DFT results

formula  system  functional  remark  result
bilayer of WSSe (Se-W-S from the bottom) on MoSe2 midway between AbA BcB and AbA CaC stacking  stacking sequence read from the bottom up, capital letters denote anions, lattice-matched by strain  HSE06-D3(BJ) on r2SCAN+rVV10 geometries  not checked against measurements; sensitive to the layer spacing, which this method didn't relax  energy relative to AbA BcB stacking 25.58 meV per unit cell
parallel bilayer of H-MoTe2 in AbA AbA stacking  biaxial strain ε = +4%, site order: bottom to top, uppercase = anion  DFT-LDA  not checked against measurements  energy relative to AbA BcB stacking 113.08 meV per unit cell; interlayer gap Δz between the interfacial atomic planes 4.175 angstrom
bilayer of WSSe (Se-W-S from the bottom) on WSe2 in AbA AbA stacking  stacking sequence read from the bottom up, capital letters denote anions, lattice-matched by strain  optB86b-vdW  not checked against measurements; sensitive to the choice of valence shells  energy relative to AbA BcB stacking 67.13 meV per unit cell; interlayer gap Δz between the interfacial atomic planes 3.806 angstrom
bilayer of H-MoSTe (Te-Mo-S from the bottom) on WSe2 midway between AbA BcB and AbA CaC stacking  stacking sequence read from the bottom up, capital letters denote anions, lattice-matched by strain  optB86b-vdW  not checked against measurements; sensitive to the choice of valence shells  energy relative to AbA BcB stacking 12.02 meV per unit cell; interlayer gap Δz between the interfacial atomic planes 3.513 angstrom